Simulation summary

formula & symmetry & method & result \\
\hline
HfVSb & I4/mmm & DFT-r2SCAN & average QTAIM atomic volume of Hf 16.5 Å³; average QTAIM atomic volume of V 13.4 Å³; average QTAIM atomic volume of Sb 28.0 Å³ \\
Na3MnTi2Se6 & P-1 & DFT-r2SCAN & local magnetic moment on Mn 4.35 μ_B; local magnetic moment on Ti 0.55 μ_B \\
Zr$_{8}$Sn & I4/mmm & DFT-r2SCAN & average QTAIM charge of Zr 0.21 e; average QTAIM charge of Sn -1.63 e \\
La$_{2}$(C$_{4}$O$_{4}$)(SO$_{4}$)$_{2}$·4H$_{2}$O & P2$_{1}$/c & r2SCAN+rVV10 & 44 component of the elastic stiffness tensor in Voigt notation 20.5 GPa; 55 component of the elastic stiffness tensor in Voigt notation 19.3 GPa; 66 component of the elastic stiffness tensor in Voigt notation 14.5 GPa; 15 component of the elastic stiffness tensor in Voigt notation 20.5 GPa; 25 component of the elastic stiffness tensor in Voigt notation 2.9 GPa; 35 component of the elastic stiffness tensor in Voigt notation 17.3 GPa \\
Ag3ReCl8 & C222 & DFT-HSE06 & theoretical VBM–CBM gap 0.0 eV \\
La$_{3}$ZnSn$_{2}$ & Pnma & DFT-r2SCAN & J$_{s}$ 0.065 T; spin polarization of the density of states at the Fermi level 71 % \\
Al2Si4O10(O2) & P-1 & r2SCAN+rVV10 & first-order pressure coefficient of the electronic gap -9.0 meV/GPa; theoretical derivative of the band gap with respect to ln V 0.39 eV; theoretical direct-gap volume deformation potential a$_{V}$ 0.41 eV; bulk modulus 43.4 GPa \\
Sr4Zr3O10 & I4/mmm & DFT-r2SCAN & first-order pressure coefficient of the electronic gap 12.8 meV/GPa; theoretical derivative of the band gap with respect to ln V -1.87 eV; theoretical direct-gap volume deformation potential a$_{V}$ -0.55 eV; bulk modulus 147 GPa \\
Li$_{2}$Sn$_{5}$ & P4/mbm & DFT-r2SCAN & interband ε$_{2}$ at 3 eV 3.1; interband ε$_{2}$ at 5 eV 6.4 \\
LiMoO$_{2}$(PO$_{4}$) & Pbcn & DFT-r2SCAN & m$_{e}$* 4.20 mₑ \\
Fr2U3S6 & C2/m & r2SCAN+rVV10 & J$_{s}$ 0.26 T; spin polarization of the density of states at the Fermi level 100 % \\
Ni$_{3}$Cu$_{2}$Ga & Cmmm & DFT-r2SCAN & 11 component of the elastic stiffness tensor in Voigt notation 258 GPa; 12 component of the elastic stiffness tensor in Voigt notation 134 GPa; 13 component of the elastic stiffness tensor in Voigt notation 176 GPa; 22 component of the elastic stiffness tensor in Voigt notation 257 GPa; 23 component of the elastic stiffness tensor in Voigt notation 184 GPa; 33 component of the elastic stiffness tensor in Voigt notation 213 GPa \\
TcC$_{3}$O$_{3}$Cl & I$\bar{4}$3m & r2SCAN+rVV10 & number of 4d electrons per technetium atom in filled states 6.0; technetium 4d band centre (filled states only, valence band top at zero) -1.74 eV; number of 2p electrons per carbon atom in filled states 2.1; carbon 2p band centre (filled states only, valence band top at zero) -5.25 eV; number of 2p electrons per oxygen atom in filled states 4.4; oxygen 2p band centre (filled states only, valence band top at zero) -5.43 eV \\
PbSnBr$_{4}$ & P2/m & r2SCAN+rVV10 & nearest-neighbour bond length d(Sn–Br) 3.00 angstrom; nearest-neighbour bond length d(Pb–Br) 3.04 angstrom \\
Ti$_{4}$Co$_{2}$Pt$_{3}$ & P$\bar{3}$m1 & DFT-r2SCAN & Fermi-level density of states g(E$_{F}$) in the presence of SOC 0.54 per eV per atom; cohesive energy with SOC 5.49 eV atom⁻¹ \\
Mg$_{5}$NiZn$_{4}$ & P4/mmm & DFT-r2SCAN & 3d-projected local density of states at the Fermi level per eV per nickel atom 0.56; 3d-projected local density of states at the Fermi level per eV per zinc atom 0.004 \\